Calculations on a dangling bond on an As atom bonded to one Al, one Ga and one In, near the interface of Al2O3 with As-terminated In0.5Ga0.5As(001) (1.0 Å into the In0.5Ga0.5As from interface 2, the lower As-terminated (001) face of In0.5Ga0.5As against Al2O3, total charge 0, reaction: As-H → bare As + H in a nearby bond) with DFT (r2SCAN) (remark: one path at one site in one model; the bonds that change differ from those named; the products have a lower arrangement; only H's modes are counted; not checked against measurements) yield a zero-point correction to the forward barrier (with hydrogen) of -0.122 eV, a zero-point correction to the forward barrier (with deuterium) of -0.087 eV, a zero-point correction to the reverse barrier (with hydrogen) of -0.108 eV, a zero-point correction to the reverse barrier (with deuterium) of -0.076 eV, a zero-point correction to the reaction energy (with hydrogen) of -0.014 eV and a zero-point correction to the reaction energy (with deuterium) of -0.010 eV.
Calculations on oxygen vacancy near the a-HfO2/a-In3GaZn2O8 interface (2.8 Å into the amorphous In3GaZn2O8 from interface 2, total charge +1, reaction: H in the O vacancy → the vacancy + H on a nearby anion) with DFT (r2SCAN) (remark: one path at one site in one model; the reactants have a lower arrangement; the products have a lower arrangement; only H's modes are counted; not checked against measurements) yield a zero-point correction to the forward barrier (with hydrogen) of -0.055 eV, a zero-point correction to the forward barrier (with deuterium) of -0.039 eV, a zero-point correction to the reverse barrier (with hydrogen) of -0.201 eV, a zero-point correction to the reverse barrier (with deuterium) of -0.143 eV, a zero-point correction to the reaction energy (with hydrogen) of 0.147 eV and a zero-point correction to the reaction energy (with deuterium) of 0.104 eV.
With DFT (r2SCAN), we obtain for an O vacancy near the interface of SiO2-on-Si(001) (structure model 2) (1.4 Å into the Si from interface 1, total charge 0, reaction: Si-Si + HF → Si-F + H-Si) (remark: one path at one site in one model; may include a change elsewhere in the stack; only H's modes are counted; not checked against measurements) a zero-point correction to the forward barrier (with hydrogen) of -0.184 eV, a zero-point correction to the forward barrier (with deuterium) of -0.130 eV, a zero-point correction to the reverse barrier (with hydrogen) of -0.095 eV, a zero-point correction to the reverse barrier (with deuterium) of -0.067 eV, a zero-point correction to the reaction energy (with hydrogen) of -0.088 eV and a zero-point correction to the reaction energy (with deuterium) of -0.063 eV.
Calculations on nitrogen vacancy (V_N) in the vicinity of the SiO2/GaN(1-100) interface (0.5 Å into the GaN from interface 1, total charge +1, reaction: the N vacancy + H2 → 2 H on its cations) with DFT (r2SCAN) (remark: one path at one site in one model; the start is hardly a minimum; the reactants have a lower arrangement; the start differs between HSE06 and r2SCAN; only H's modes are counted, with one too many at the saddle; not checked against measurements) yield a zero-point correction to the forward barrier (with hydrogen) of 0.001 eV, a zero-point correction to the forward barrier (with deuterium) of 0.001 eV, a zero-point correction to the reverse barrier (with hydrogen) of 0.027 eV, a zero-point correction to the reverse barrier (with deuterium) of 0.019 eV, a zero-point correction to the reaction energy (with hydrogen) of -0.026 eV and a zero-point correction to the reaction energy (with deuterium) of -0.018 eV.
With DFT (r2SCAN), we obtain for a regular Ga-O bond near the interface of amorphous Al2O3 on amorphous InGaZn4O7 (0.3 Å into the amorphous InGaZn4O7 from interface 1, total charge 0, reaction: Ga-O + H2 → Ga-H + H-O) (remark: one path at one site in one model; an end point may not be fully relaxed; the products have a lower arrangement; only H's modes are counted; not checked against measurements) a zero-point correction to the forward barrier (with hydrogen) of -0.027 eV, a zero-point correction to the forward barrier (with deuterium) of -0.019 eV, a zero-point correction to the reverse barrier (with hydrogen) of -0.126 eV, a zero-point correction to the reverse barrier (with deuterium) of -0.089 eV, a zero-point correction to the reaction energy (with hydrogen) of 0.099 eV and a zero-point correction to the reaction energy (with deuterium) of 0.070 eV.
Calculations on a regular Si-N bond near the interface of nitrided SiO2 on 4H-SiC(11-20) (0.8 Å into the 4H-SiC from interface 1, total charge 0, reaction: among the atoms of Si-N + HF, a step that breaks F-H and forms Si-F and N-H) with DFT (r2SCAN) (remark: one path at one site in one model; a more direct path may be much lower; only H's modes are counted; not checked against measurements) yield a zero-point correction to the forward barrier (with hydrogen) of -0.105 eV, a zero-point correction to the forward barrier (with deuterium) of -0.074 eV, a zero-point correction to the reverse barrier (with hydrogen) of -0.141 eV, a zero-point correction to the reverse barrier (with deuterium) of -0.100 eV, a zero-point correction to the reaction energy (with hydrogen) of 0.036 eV and a zero-point correction to the reaction energy (with deuterium) of 0.025 eV.
Calculations on O vacancy in the vicinity of the a-InGaZnO4/a-SiO2 interface (model no. 2) (6.4 Å into the amorphous InGaZnO4 from interface 2, total charge 0, reaction: the O vacancy + H2 → 2 H on its cations) with DFT (r2SCAN) (remark: one path at one site in one model; only H's modes are counted; not checked against measurements) yield a zero-point correction to the forward barrier (with hydrogen) of -0.116 eV, a zero-point correction to the forward barrier (with deuterium) of -0.082 eV, a zero-point correction to the reverse barrier (with hydrogen) of -0.115 eV, a zero-point correction to the reverse barrier (with deuterium) of -0.081 eV, a zero-point correction to the reaction energy (with hydrogen) of -0.001 eV and a zero-point correction to the reaction energy (with deuterium) of -0.001 eV.
With DFT (r2SCAN), we obtain for a Si dangling bond back-bonded to three O atoms near the interface of SiO2 on Si0.75Ge0.25(001) strained to Si (3.6 Å into the amorphous SiO2 from interface 2, total charge 0, reaction: Si-H + H′2 → Si-H′ + HH′) (remark: one path at one site in one model; only H's modes are counted; the same calculation in HSE06 missed its lab check) a zero-point correction to the forward barrier (with hydrogen) of -0.014 eV, a zero-point correction to the forward barrier (with deuterium) of -0.010 eV, a zero-point correction to the reverse barrier (with hydrogen) of 0.055 eV, a zero-point correction to the reverse barrier (with deuterium) of 0.039 eV, a zero-point correction to the reaction energy (with hydrogen) of -0.069 eV and a zero-point correction to the reaction energy (with deuterium) of -0.049 eV.
With DFT (r2SCAN), we obtain for an O vacancy near the interface of amorphous HfO2 on amorphous InGaZn4O7 (1.8 Å into the amorphous HfO2 from interface 1, total charge +1, reaction: H in the O vacancy → the vacancy + H on a nearby anion) (remark: one path at one site in one model; may include a change elsewhere in the stack; only H's modes are counted; not checked against measurements) a zero-point correction to the forward barrier (with hydrogen) of -0.086 eV, a zero-point correction to the forward barrier (with deuterium) of -0.061 eV, a zero-point correction to the reverse barrier (with hydrogen) of -0.201 eV, a zero-point correction to the reverse barrier (with deuterium) of -0.142 eV, a zero-point correction to the reaction energy (with hydrogen) of 0.114 eV and a zero-point correction to the reaction energy (with deuterium) of 0.081 eV.
With DFT (r2SCAN), we obtain for a regular Ga-O bond near the interface of Al2O3 on Ga-terminated GaAs(001) (0.6 Å into the amorphous Al2O3 from interface 1, the upper cation-terminated (001) face of GaAs against Al2O3, total charge 0, reaction: Ga-O + H2 → Ga-H + H-O) (remark: one path at one site in one model; only H's modes are counted; not checked against measurements) a zero-point correction to the forward barrier (with hydrogen) of 0.004 eV, a zero-point correction to the forward barrier (with deuterium) of 0.003 eV, a zero-point correction to the reverse barrier (with hydrogen) of -0.102 eV, a zero-point correction to the reverse barrier (with deuterium) of -0.072 eV, a zero-point correction to the reaction energy (with hydrogen) of 0.107 eV and a zero-point correction to the reaction energy (with deuterium) of 0.075 eV.
With DFT (r2SCAN), we obtain for unsaturated Si bond on an Si atom bonded to one Ge, one O and one Si near the interface of HfO2/SiO2 on Si0.5Ge0.5(001) with the in-plane lattice constant of Si (0.7 Å into the Si0.5Ge0.5 from interface 1, the upper (001) face of Si0.5Ge0.5 against SiO2, total charge 0, reaction: Si• + H2 → Si-H + H) (remark: one path at one site in one model; the released atom ends up bonded, not free; only H's modes are counted; the same calculation in HSE06 missed its lab check) a zero-point correction to the forward barrier (with hydrogen) of -0.101 eV, a zero-point correction to the forward barrier (with deuterium) of -0.071 eV, a zero-point correction to the reverse barrier (with hydrogen) of -0.155 eV, a zero-point correction to the reverse barrier (with deuterium) of -0.110 eV, a zero-point correction to the reaction energy (with hydrogen) of 0.054 eV and a zero-point correction to the reaction energy (with deuterium) of 0.038 eV.
Calculations on an O vacancy near the interface between amorphous Al2O3 and bixbyite In2O3(001), Al2O3 on top (5.2 Å into the amorphous Al2O3 from interface 1, total charge 0, reaction: the O vacancy + H2 → 2 H on its cations) with DFT (r2SCAN) (remark: one path at one site in one model; only H's modes are counted; not checked against measurements) yield a zero-point correction to the forward barrier (with hydrogen) of -0.022 eV, a zero-point correction to the forward barrier (with deuterium) of -0.016 eV, a zero-point correction to the reverse barrier (with hydrogen) of -0.033 eV, a zero-point correction to the reverse barrier (with deuterium) of -0.024 eV, a zero-point correction to the reaction energy (with hydrogen) of 0.011 eV and a zero-point correction to the reaction energy (with deuterium) of 0.008 eV.
Calculations on an N dangling bond (backed by three Ga) near the interface of Si3N4 on the polar faces of GaN (1.0 Å into the GaN from interface 2, the N face, (000-1), of GaN against Si3N4, total charge +1, reaction: N-H + H on an anion → bare N + H2) with DFT (r2SCAN) (remark: one path at one site in one model; the bonds that change differ from those named; the end was held apart, and is no minimum; a doubtful saddle; no saddle lies above both ends; more than one step, with one saddle converged; the path dips below its start; a lower spin state wasn't relaxed; only H's modes are counted; not checked against measurements) yield a zero-point correction to the forward barrier (with hydrogen) of -0.235 eV, a zero-point correction to the forward barrier (with deuterium) of -0.166 eV, a zero-point correction to the reverse barrier (with hydrogen) of 0.000 eV, a zero-point correction to the reverse barrier (with deuterium) of 0.000 eV, a zero-point correction to the reaction energy (with hydrogen) of -0.235 eV and a zero-point correction to the reaction energy (with deuterium) of -0.166 eV.
With DFT (r2SCAN), we obtain for a regular Si-Si bond site in the near-interface region of SiO2 on (001)-oriented Si0.5Ge0.5 pseudomorphically strained to Si (1.6 Å into the Si0.5Ge0.5 from interface 1, total charge +1, reaction: Si-H-Si → Si-Si + H on a nearby anion) (remark: one path at one site in one model; the products have a lower arrangement; only H's modes are counted; not checked against measurements) a zero-point correction to the forward barrier (with hydrogen) of -0.084 eV, a zero-point correction to the forward barrier (with deuterium) of -0.059 eV, a zero-point correction to the reverse barrier (with hydrogen) of -0.176 eV, a zero-point correction to the reverse barrier (with deuterium) of -0.124 eV, a zero-point correction to the reaction energy (with hydrogen) of 0.091 eV and a zero-point correction to the reaction energy (with deuterium) of 0.065 eV.
Calculations on a •N=Si2 center near the interface of Si2N2O on Si(001) (3.2 Å into the amorphous Si2N2O from interface 2, total charge 0, reaction: N• + H2 → N-H + H) with DFT (r2SCAN) (remark: one path at one site in one model; the released atom ends up bonded, not free; more than one step, with one saddle converged; the reactants have a lower arrangement; only H's modes are counted; not checked against measurements) yield a zero-point correction to the forward barrier (with hydrogen) of -0.012 eV, a zero-point correction to the forward barrier (with deuterium) of -0.009 eV, a zero-point correction to the reverse barrier (with hydrogen) of -0.228 eV, a zero-point correction to the reverse barrier (with deuterium) of -0.161 eV, a zero-point correction to the reaction energy (with hydrogen) of 0.215 eV and a zero-point correction to the reaction energy (with deuterium) of 0.152 eV.
Calculations on a Si dangling bond (backed by two Si and one O) near the interface of HfO2 on Si(001) (0.6 Å into the Si from interface 2, the lower (001) face of Si against HfO2, total charge +1, reaction: Si-H + H on an anion → bare Si + H2) with DFT (r2SCAN) (remark: one path at one site in one model; the reactants have a lower arrangement; only H's modes are counted, with one too many at the saddle; the same calculation in HSE06 missed its lab check) yield a zero-point correction to the forward barrier (with hydrogen) of -0.135 eV, a zero-point correction to the forward barrier (with deuterium) of -0.096 eV, a zero-point correction to the reverse barrier (with hydrogen) of 0.014 eV, a zero-point correction to the reverse barrier (with deuterium) of 0.010 eV, a zero-point correction to the reaction energy (with hydrogen) of -0.149 eV and a zero-point correction to the reaction energy (with deuterium) of -0.105 eV.
Calculations on a regular O atom near the interface of amorphous HfO2 on amorphous In2O3 (1.6 Å into the amorphous In2O3 from interface 2, total charge +1, reaction: O-H → H on another O, sought towards the channel's middle) with DFT (r2SCAN) (remark: one path at one site in one model; the reactants have a lower arrangement; only H's modes are counted; not checked against measurements) yield a zero-point correction to the forward barrier (with hydrogen) of -0.146 eV, a zero-point correction to the forward barrier (with deuterium) of -0.103 eV, a zero-point correction to the reverse barrier (with hydrogen) of -0.121 eV, a zero-point correction to the reverse barrier (with deuterium) of -0.086 eV, a zero-point correction to the reaction energy (with hydrogen) of -0.024 eV and a zero-point correction to the reaction energy (with deuterium) of -0.017 eV.
With DFT (r2SCAN), we obtain for host O atom near the interface of a-HfO2 on a-InGa3Zn2O8 (3.4 Å into the amorphous HfO2 from interface 1, total charge +1, reaction: O-H → H on another O, sought towards the channel's middle) (remark: one path at one site in one model; an end point may not be fully relaxed; may include a change elsewhere in the stack; the path dips below its end; only H's modes are counted; not checked against measurements) a zero-point correction to the forward barrier (with hydrogen) of -0.028 eV, a zero-point correction to the forward barrier (with deuterium) of -0.020 eV, a zero-point correction to the reverse barrier (with hydrogen) of -0.035 eV, a zero-point correction to the reverse barrier (with deuterium) of -0.025 eV, a zero-point correction to the reaction energy (with hydrogen) of 0.007 eV and a zero-point correction to the reaction energy (with deuterium) of 0.005 eV.
With DFT (r2SCAN), we obtain for a Si dangling bond (backed by three Si, a model of the Pb1 centre) near the interface of Si4O5N2/Si(001) interface (1.0 Å into the Si from interface 2, total charge +1, reaction: Si-H → bare Si + H in a nearby bond) (remark: one path at one site in one model; the products have a lower arrangement; only H's modes are counted; the same calculation in HSE06 missed its lab check) a zero-point correction to the forward barrier (with hydrogen) of -0.074 eV, a zero-point correction to the forward barrier (with deuterium) of -0.052 eV, a zero-point correction to the reverse barrier (with hydrogen) of -0.082 eV, a zero-point correction to the reverse barrier (with deuterium) of -0.058 eV, a zero-point correction to the reaction energy (with hydrogen) of 0.008 eV and a zero-point correction to the reaction energy (with deuterium) of 0.006 eV.
Calculations on oxygen vacancy near the a-Al2O3/a-In3GaZn2O8 interface (2.1 Å into the amorphous Al2O3 from interface 2, total charge +1, reaction: H in the O vacancy → the vacancy + H on a nearby anion) with DFT (r2SCAN) (remark: one path at one site in one model; the products have a lower arrangement; only H's modes are counted, with one too many at the saddle; not checked against measurements) yield a zero-point correction to the forward barrier (with hydrogen) of 0.016 eV, a zero-point correction to the forward barrier (with deuterium) of 0.011 eV, a zero-point correction to the reverse barrier (with hydrogen) of -0.095 eV, a zero-point correction to the reverse barrier (with deuterium) of -0.067 eV, a zero-point correction to the reaction energy (with hydrogen) of 0.111 eV and a zero-point correction to the reaction energy (with deuterium) of 0.078 eV.
Calculations on silicon dangling bond with two Si neighbors and one O neighbor, near the interface of a HfO2/SiO2 bilayer on Si(001) (0.5 Å into the Si from interface 4, the lower (001) face of Si against SiO2, total charge +1, reaction: Si-H → bare Si + H in a nearby bond) with DFT (r2SCAN) (remark: one path at one site in one model; only H's modes are counted; the same calculation in HSE06 missed its lab check) yield a zero-point correction to the forward barrier (with hydrogen) of -0.065 eV, a zero-point correction to the forward barrier (with deuterium) of -0.046 eV, a zero-point correction to the reverse barrier (with hydrogen) of -0.047 eV, a zero-point correction to the reverse barrier (with deuterium) of -0.034 eV, a zero-point correction to the reaction energy (with hydrogen) of -0.018 eV and a zero-point correction to the reaction energy (with deuterium) of -0.013 eV.
With DFT (r2SCAN), we obtain for oxygen vacancy near the a-HfO2/a-Al2O3 interface (0.9 Å into the amorphous HfO2 from interface 1, total charge +2, reaction: H in the O vacancy + H on a nearby anion → the vacancy + H2) (remark: one path at one site in one model; may include a change elsewhere in the stack; the products have a lower arrangement; only H's modes are counted, with one too many at the saddle; not checked against measurements) a zero-point correction to the forward barrier (with hydrogen) of -0.104 eV, a zero-point correction to the forward barrier (with deuterium) of -0.073 eV, a zero-point correction to the reverse barrier (with hydrogen) of -0.021 eV, a zero-point correction to the reverse barrier (with deuterium) of -0.015 eV, a zero-point correction to the reaction energy (with hydrogen) of -0.083 eV and a zero-point correction to the reaction energy (with deuterium) of -0.058 eV.
With DFT (r2SCAN), we obtain for oxygen vacancy near the a-Al2O3/a-InGa3Zn2O8 interface (2.3 Å into the amorphous InGa3Zn2O8 from interface 2, total charge +2, reaction: H in the O vacancy + H on a nearby anion → the vacancy + H2) (remark: one path at one site in one model; the H2 is bound to the site; the end is hardly a minimum; more than one step, with one saddle converged; the reactants have a lower arrangement; only H's modes are counted, with one too many at the saddle; not checked against measurements) a zero-point correction to the forward barrier (with hydrogen) of -0.096 eV, a zero-point correction to the forward barrier (with deuterium) of -0.068 eV, a zero-point correction to the reverse barrier (with hydrogen) of -0.002 eV, a zero-point correction to the reverse barrier (with deuterium) of -0.001 eV, a zero-point correction to the reaction energy (with hydrogen) of -0.094 eV and a zero-point correction to the reaction energy (with deuterium) of -0.067 eV.
Calculations on a •N=Si2 center near the interface of Si3N4 on Si(001) (0.0 Å into the Si from interface 2, total charge +1, reaction: N-H + H on an anion → bare N + H2) with DFT (r2SCAN) (remark: one path at one site in one model; more than one step, with one saddle converged; only H's modes are counted, with one too many at the saddle; not checked against measurements) yield a zero-point correction to the forward barrier (with hydrogen) of -0.197 eV, a zero-point correction to the forward barrier (with deuterium) of -0.140 eV, a zero-point correction to the reverse barrier (with hydrogen) of -0.049 eV, a zero-point correction to the reverse barrier (with deuterium) of -0.035 eV, a zero-point correction to the reaction energy (with hydrogen) of -0.148 eV and a zero-point correction to the reaction energy (with deuterium) of -0.105 eV.
Calculations on a Si dangling bond (backed by two Ge and one O) near the interface of HfO2/SiO2 on Si0.75Ge0.25(001) strained to Si (0.4 Å into the Si0.75Ge0.25 from interface 4, the lower (001) face of Si0.75Ge0.25 against SiO2, total charge 0, reaction: Si-H → H in one of that atom's back bonds) with DFT (r2SCAN) (remark: one path at one site in one model; only H's modes are counted; the same calculation in HSE06 missed its lab check) yield a zero-point correction to the forward barrier (with hydrogen) of -0.055 eV, a zero-point correction to the forward barrier (with deuterium) of -0.039 eV, a zero-point correction to the reverse barrier (with hydrogen) of -0.027 eV, a zero-point correction to the reverse barrier (with deuterium) of -0.019 eV, a zero-point correction to the reaction energy (with hydrogen) of -0.028 eV and a zero-point correction to the reaction energy (with deuterium) of -0.020 eV.